Computed values

GGA-PBEsol gives BiSn2Zn2AsSb2 (P1) (+1.2% uniaxial strain along [001]) a longest Sn–neighbour distance in the first coordination sphere of 2.897 Å and an average lateral strain of -0.336 %.

r²SCAN gives Sn4PdRhBa2 (Amm2) (at 6 GPa) a longest Sn–neighbour distance in the first coordination sphere of 3.148 Å and a ΔV/V of -8.642 %.

GGA-PBEsol gives SnAu2SbBi2 (Cm) (at 1 GPa) a longest Sn–neighbour distance in the first coordination sphere of 3.470 Å and a ΔV/V of -1.330 %.

r²SCAN+rVV10 predicts that SnGe3Se3Te (Pm) (+2.4% biaxial strain in the (001) plane) has a longest Sn–neighbour distance in the first coordination sphere of 2.917 Å and an ε_zz (z normal to the (001) plane) of -1.448 %.

r²SCAN gives Sn2Si4C3Ge3 (Pmm2) (-2% biaxial strain in the (010) plane) a longest Sn–neighbour distance in the first coordination sphere of 2.221 Å and an ε_zz (z normal to the (010) plane) of 1.274 %.

r²SCAN gives Sn2SiGe5C2 (Cm) (+1% biaxial strain in the (001) plane) a longest Sn–neighbour distance in the first coordination sphere of 2.667 Å and an ε_zz (z normal to the (001) plane) of -0.635 %.

HSE predicts that MgSnPbTe3 (Imm2) (+3% biaxial strain in the (100) plane) has a longest Sn–neighbour distance in the first coordination sphere of 3.362 Å and an ε_zz (z normal to the (100) plane) of -1.829 %.

r²SCAN predicts that Sn8AuNi (C222) (-2% biaxial strain in the (001) plane) has a longest Sn–neighbour distance in the first coordination sphere of 3.286 Å and an ε_zz (z normal to the (001) plane) of 1.067 %.

r²SCAN gives Sn2Cu3Pd4 (C2/m) (+1% biaxial strain in the (100) plane) a longest Sn–neighbour distance in the first coordination sphere of 2.961 Å and an ε_zz (z normal to the (100) plane) of -0.856 %.

r²SCAN predicts that SnCd4SiO8 (P2/m) (at 3 GPa) has a longest Sn–neighbour distance in the first coordination sphere of 2.068 Å and a ΔV/V of -1.764 %.

r²SCAN+rVV10 gives SnCdO2 (Pmn2_1) (+0.75% uniaxial strain along [010]) a longest Sn–neighbour distance in the first coordination sphere of 2.167 Å and an average lateral strain of -0.103 %.

r²SCAN predicts that Cu2Ni3Sn2 (C2/m) (-1.5% biaxial strain in the (001) plane) has a longest Sn–neighbour distance in the first coordination sphere of 2.598 Å and an ε_zz (z normal to the (001) plane) of 1.664 %.